Computed values

crystal; symmetry; system; theory; remark; result
Ni₂Al₃; P-3m1, no. 164; Bᵢ migration, B on the Ni site with that atom kicked out in the ground state, along the fastest diffusion direction, in the (001) plane; PBEsol + harmonic transition-state theory on rescaled r2SCAN geometries and vibrations; "not checked against measurements; the lowest interstitial has a host atom off its site, which may take a high barrier to reach; in the undisturbed crystal it would dissolve less, bind to vacancies more strongly and perhaps move faster; reaching this path from the most stable site may cost more"; "base-10 logarithm of the diffusivity D (m²/s) at 100 °C -17.5; base-10 logarithm of the diffusivity D (m²/s) at 400 °C -12.9; base-10 logarithm of the diffusivity D (m²/s) at 800 °C -10.7; Arrhenius activation energy Ea of diffusion at 400 °C 0.77 eV; log10 of the diffusion pre-exponential factor D0 (m²/s) at 400 °C -7.1"
gas-phase dissociation ScH(iPr)2 → ScH(iPr) + iPr; -; -; ωB97M-V//ωB97X-D3(BJ); not checked against measurements; dissociation energy at 0 K 2.66 eV
amorphous indium gallium oxide with an atomic In:Ga ratio of 1:2; -; In atom (bonded to 5 O at 2.10 to 2.26 Å), undefected host, quenched structure no. 8; HSE06 on r2SCAN geometries; "such values missed their lab check, which had only other elements; a learned potential made the glass"; nuclear quadrupole interaction constant C_Q(¹¹⁵In) 161 MHz
homogeneous gas reaction in which IrHF₅ and SiH₄ swap ligands to yield IrH₂F₄ and SiH₃F; -; -; ωB97X-D3(BJ); -; "length of the new silicon–fluorine bond in the second reaction product 1.61 angstrom; Mayer's bond order for the new silicon-fluorine bond in the second-listed product 1.06; charge on the silicon centre in the second product by Hirshfeld partitioning 0.43 e"
the reaction Co(Me-amd)2(g) + 4 O2(g) → Co(s) + 4 CO2(g) + 4 HCN(g) + 7 H2(g); -; Me-amd: N,N'-dimethylacetamidinate; optB88-vdW//rev-vdW-DF2; this method missed its lab check, putting depositions too far uphill; "electronic reaction energy ΔEr -9.57 eV; thermodynamic driving force as ΔG of reaction at 200 °C, each gas at 1 bar -17.24 eV; thermodynamic driving force as ΔG of reaction at 300 °C, each gas at 1 bar -18.51 eV; thermodynamic driving force as ΔG of reaction at 400 °C, each gas at 1 bar -19.80 eV"
O-substituted N dangling bond (two Si neighbours) near the Si₂N₂O/Si(001) interface; -; z = 4.6 Å into amorphous Si₂N₂O, with z = 0 at interface 1; HISS; "one site in one model; shallow levels aren't counted"; stable charge state throughout the Si band gap 0.00 e
GaN; -; Au substituting for Ga (Au_{Ga}), charge 0, spin 1, about Cs symmetry, nucleus: Ga with 4 N at 1.94 to 1.95 Å, 3.24 Å from the atom with the most spin, mean of 2 alike; DD-PBE0 on HSE06 geometries; "the ground state is unsure; the isotropic part lacks core polarization"; "A_iso(⁶⁹Ga) -24.5 MHz; Ga-69 dipolar hyperfine constant A_dip (A∥ = A_iso + 2A_dip) -0.51 MHz"
hydroxylated (0001) surface of α-Al₂O₃ with a bridging OH density of 15.3 nm⁻²; -; "reaction O-H* + (O)2MoF4* → (O)3MoF3* + HF (later ligand exchange; following O-H* + MoF6 → O-MoF5* + HF and then O-H* + O-MoF5* → (O)2MoF4* + HF; the grafted Mo is bonded to two O and one OH of the surface), 1.37 nm² surface cell"; r2SCAN+rVV10; "this method missed its lab check on barriers; the path ends above the lowest product, and the step's own rise may be far lower"; overall reaction barrier, maximum energy rise from any state to a subsequent state, including product desorption 1.06 eV
ligand exchange in water ([Hg(C₂H₃O₂)(H₂O)₃]⁺ + C₂H₃O₂⁻ ⇄ [Hg(C₂H₃O₂)₂(H₂O)₂] + H₂O); -; ligand, in any protonation state: acetate; ωB97M-V/C-PCM//B3LYP-D4 with no outer waters; the same calculation in ωB97M-V/SMD missed its lab check; log K for binding at 25 °C 16.5
c-In₂O₃; -; F–Zn defect pair (F_{O}–Zn_{In}), charge +1, spin 1/2, on the In site with 6 O at a mean 2.19 Å, about C1 symmetry, nucleus: In with 6 O at 2.12 to 2.26 Å, 3.86 Å from the atom with the most spin; PBEsol on HSE06 geometries; the isotropic part lacks core polarization; "A_iso(¹¹⁵In) -51.5 MHz; ¹¹⁵In dipolar hyperfine coupling T (A∥ = A_iso + 2T) 0.09 MHz"
α-cristobalite SiO2(101) with 4.9 single silanols per nm²; -; "band of the O-H stretch of OH bonded to Hf (the 3rd highest in wavenumber of 3 such; one mode per cell) at the reacting site before the step Hf-O-H* + Hf(NMe2)4 → Hf-O-Hf(NMe2)3* + HNMe2 (earlier: HfCl4 binds at O-H and loses Cl as HCl, then H2O replaces the grafted group's Cl with OH, releasing HCl (three times)), 1.6 nm² cell"; r2SCAN+rVV10; -; "average length of the stretching bonds 0.962 angstrom; longitudinal Cartesian force constant between the bonded atoms 49.6 eV/Å²"
crystalline ZnTe (F-43m) containing 6.25 As_Te impurities per hundred Te sites (1.1×10²¹ cm⁻³); -; non-SOC calculation, ordered array of charge-neutral dopants, undoped r2SCAN+rVV10 cell parameters; LAK on r2SCAN geometries; not checked against measurements; rms hole–impurity matrix element times supercell volume at momentum transfer 0.73 Å⁻¹, 0.23 eV from the band edge 68 eV Å³
gaseous Nb(SiCl3)I4; -; -; ωB97X-D3(BJ); -; electric dipole moment 1.98 D
surface reaction SiH₂I₂_ad → SiH₂I_ad + I_ad on Si-terminated NbSi₂(10-12) in the presence of 16.3 coadsorbed F per nm²; -; surface cell area 1.53 nm²; harmonic transition-state theory on r2SCAN+rVV10//rev-vdW-DF2; "the same calculation in rev-vdW-DF2 missed its lab check on clean surfaces' barriers; the surface itself rearranges; the layer rearranges into a higher form than its reference, and a lower one may exist; an adsorbed state may be short-lived; the layer has a lower arrangement that the search missed; may include a further rebuilding of the surface; only an estimate, as no saddle converged"; log10 of the reverse rate constant in s⁻¹ at 300 °C, per site at unit coverages 2.3
bare Cu(111) slab; -; Zr atom (bonded to 4 N, and to Cu of the surface) of intact adsorbed Zr(NMe2)4, surface coverage 0.67 nm⁻²; RPBE ΔSCF on r2SCAN+rVV10 geometries; "its lab check passed, but had no case like this; its calibration, in a metal, may not carry over; less sure for a transition metal in a compound"; binding energy of the Zr 3d5/2 photoemission line (zero at the Fermi level, calibrated using one measured line) 180.27 eV
TiSi; Pnma, no. 62; one I atom captured by the Si monovacancy, I with 7 Ti and 3 Si neighbors, incl. vacancy formation, μ_I from HI with H₂ released, μ_Si from pure Si; r²SCAN; not checked against measurements; "energy of solution ΔE_sol (ZPE not included) 4.51 eV; dissolution energy including zero-point vibrational energy 4.54 eV"